First-principles data

Formula; Case; Method; Remark; Result
pristine ruthenium (0001) substrate; "F atom (bonded to C; F-C 1.38 Å; one of 2 alike) of intact adsorbed hexafluorobutadiene, surface coverage 0.99 nm⁻²"; r²SCAN on r²SCAN+rVV10 geometries; -; "ground-state Bader charge of F -0.65 e; F Bader charge (core-hole state, incl. hole charge) 0.03 e; Bader electrons gained by the adsorbate upon core-hole creation (overestimates the charge transfer) 0.75; spread of initial-state F 1s binding-energy shifts over like sites (maximum minus minimum) 0.32 eV"
gas-phase electron-impact dissociative ionization CH₂SH + e⁻ → SH⁺ + CH₂ + 2e⁻; parent molecule: sulfanylmethyl radical; CCSD(T)//ωB97X-D3(BJ); not checked against measurements; reaction threshold energy from thermochemistry at 0 K 14.12 eV
interstitially incorporated Mo in amorphous Zn₂SiO₄; averaged over the lowest-energy site in each cell; PBEsol on r²SCAN geometries; "not checked against measurements; a learned potential made the glass; an electronic state is unsure; a charge between them is left out, as it didn't stay on the guest"; (3+/1+) thermodynamic transition level above the valence band edge 1.66 eV
gaseous Ta(CH2Ph)Cl4; name: (benzyl)tetrachlorotantalum; ωB97M-V//ωB97X-D3(BJ); -; "Ta 5d component of the MO hosting the attached electron after geometry relaxation of the anion 73 %; Cl 3p component of the MO hosting the attached electron after geometry relaxation of the anion 18 %; excess-electron MO fraction outside the free atoms' occupied AO shells (optimized anion) 6 %; rms radius of the added electron's orbital at the anion equilibrium geometry 1.7 Å"